NH2/NH-terminated β-Si3N4(0001) (6.0 NH2 nm⁻², 6.0 NH nm⁻²), band of the antisymmetric N-H stretch of NH2 bonded to Mo (mixed with the antisymmetric N-H stretch of weakly hydrogen-bonded NH2 bonded to Si; one mode per cell) at the reacting site after the step N-MoF5* + NH3 → N-MoF4(NH2)* + HF (earlier: MoF6 binds at N-H and loses F as HF; one surface proton had also moved), computational cell 1.5 nm² in area | rev-vdW-DF2 (remark: not checked against measurements; the product may have lower forms) | IR intensity per cell from the dynamic dipole normal to the surface: 5.2 km/mol
β-Ga2O3 [C2/m], Mg on Ga's site next to Si on Ga's site, charge +1, spin 1/2, on the Ga site with 4 O at a mean 1.84 Å and the Ga site with 6 O at a mean 2.00 Å, about C1 symmetry, nucleus: Si with 4 O at 1.64 to 1.66 Å, part of the defect, 4.48 Å from the atom with the most spin | r2SCAN on HSE06 geometries (remark: the isotropic part lacks core polarization) | ²⁹Si isotropic hf coupling (Axx + Ayy + Azz)/3: 0.25 MHz | ²⁹Si dipolar hyperfine coupling T (A∥ = a_iso + 2T): -0.19 MHz
YF3(010) with a single YF3 unit added, reaction Y(hfac)2* + F* + Hhfac(g) → Y(hfac)3* + HF(g) at the added Y atom (originally bonded to 6 F), periodic surface cell, 1.66 nm² in area | r2SCAN+rVV10 (remark: not checked against measurements) | reaction energy ΔE for taking up the ligand: -0.32 eV
Hf(NMe2)4 adsorbed on GaN(10-10), with one OH on each top Ga and one H on each top N, coverage 1.01 per nm², reacted: split into HfC6H18N3 (on O) and C2H7N (with H from the surface, unbound), 1 Hf-N bond opened | rev-vdW-DF2//r2SCAN+rVV10 (remark: not checked against measurements; other products may be lower) | reactive chemisorption energy, gas-phase reference (negative = exothermic): -1.92 eV
rutile MgF2, substitutional lead on the magnesium site (Pb(Mg)), using elemental reference phases for the atomic chemical potentials | r2SCAN with HSE06 band edges (remark: not checked against measurements) | defect formation energy E^f for a mid-gap Fermi level: 5.62 eV | energetically most favorable charge state, Fermi level halfway between VBM and CBM: 0.00 e
clean Mo(110) surface, one impact of a neutral 25 eV He atom, normal incidence, aimed 0.1 Å from the topmost Mo atom, impact parameters 0.10 Å to top-layer Mo and 1.47 Å to Mo lying 2.1 Å below the top, slab temperature 0 K, at maximum force on the projectile | r2SCAN+rVV10 on r2SCAN geometries (remark: not checked against measurements; one trajectory, not a mean) | potential energy relative to the slab at rest and the projectile at infinity: 23.84 eV
trigonally bonded (sp²) a-BN, reaction B-N + HBr → B-Br + H-N of one molecule with one B-N bond, single representative site, originally r(B–N) = 1.44 Å, 3 N on the target B, 3 B on the leaving N, angles to the bond 110°/119°, molecule alongside prior to reaction | r2SCAN+rVV10 (remark: the glass is a bond-switching model) | Bader charge on the attacked B atom: 2.25 e | net Bader charge on the departing N: -2.26 e | net atomic charge of the molecule's Br from Bader analysis: -0.14 e | Bader charge of the transferred hydrogen: 0.17 e
amorphous InGaZnO4 cooled from the melt at 270 K/ps, Zn atom (bonded to 5 O; 2.90 Å from the defect) at interstitial H (charge +1; as a hydroxyl; nearest metals Zn at 2.6 Å, In at 2.6 Å, In at 2.7 Å, Zn at 2.9 Å and Ga at 3.2 Å) | LAK on r2SCAN geometries (remark: such values missed their lab check; a learned potential made the glass; includes a lasting rearrangement of the glass) | C_Q (e²qQ/h) of ⁶⁷Zn: 11.5 MHz
4H-SiC, pair made of substitutional titanium on the silicon site and substitutional beryllium on the silicon site (Ti(Si)–Be(Si)), global-minimum configuration found for each charge state | r²SCAN (remark: the spin is unsure; not checked against measurements) | ε(0/1-) − Ev: 0.27 eV | d(ET − EV)/dp, 0/-1 level: 4 meV/GPa | d[EC − ε(0/-1)]/dP: -2 meV/GPa
the gas-phase insertion SiCl(CH3)3 + SiF2 → CH3Si(CH3)2SiClF2 | ωB97X-D3(BJ) | distance between the Si and Cl atoms of the reacting bond in the first reactant: 2.08 angstrom | Mayer bond order of the reacting Si-Cl bond in the first reactant: 1.09 | net charge on the Si atom in reactant 1 by Hirshfeld partitioning: 0.39 e
bare NiAl(110), ordered monolayer of the carboxylic acid C9H18O2 (R-COOH → RCOO* + ½ H2, R = octyl) | optB88-vdW on rev-vdW-DF2 geometries (remark: this kind of calculation missed its lab check) | surface coverage giving the lowest energy per molecule, out of 3.46 and 4.33: 4.33 molecules/nm²
Al2O3(1-102) (α phase, clean surface), ordered monolayer of the amine C18H39N (R-NH2 → RNH2*, R = octadecyl), grafting density 2.74 molecules/nm², 2 per simulation cell | rev-vdW-DF2 (remark: this kind of calculation missed its lab check; such changes were mostly too negative) | work function shift relative to the uncoated surface, from the vacuum potential step in the absence of band bending: -1.83 eV
excess Ni atom in non-crystalline La2Hf2O7, charge: +1, configurational average over supercells | r2SCAN+rVV10 on r2SCAN geometries (remark: not checked against measurements; a learned potential made the glass) | migration barrier over 10 Å from the lowest-energy site: 1.34 eV
W(110) with 0.9 Cl per nm² on its terrace, etch step *WO + *Cl → WOCl(g) (the W is an adatom, and takes Cl from the terrace), 1.13 nm² cell | RPBE//r2SCAN+rVV10 (remark: not checked against measurements; a higher saddle may lie on the way; the saddle may be that of another motion) | reaction barrier: 0.14 eV | reverse barrier from the adsorbed products: 0.84 eV
polar o-phase (Pca21) ZrO2 (101) film with 5 layers of metal ions and vacuum on both sides, bare slab, polar direction along c | HSE06 on r2SCAN+rVV10 geometries (remark: this method missed its lab check; it may have no barrier to the lower form; only metastable; the k-mesh can miss a band edge) | ionisation energy from the bulk band edge (polarisation's positive face): 6.43 eV | IE from the bulk valence band edge (P⁻ face): 7.94 eV
the reaction N2H4* → 2 NH2* on Ru(10-15) precovered with 1.2 dmpd per nm², 1.69 nm² cell, dmpd: 2,4-dimethylpentadienyl | r2SCAN+rVV10//rev-vdW-DF2 (remark: the same calculation in rev-vdW-DF2 missed its lab check on clean surfaces' barriers; any barrier to entering the layer is left out) | transition-state level on the energy profile, with the gas-phase reactant as zero: -1.28 eV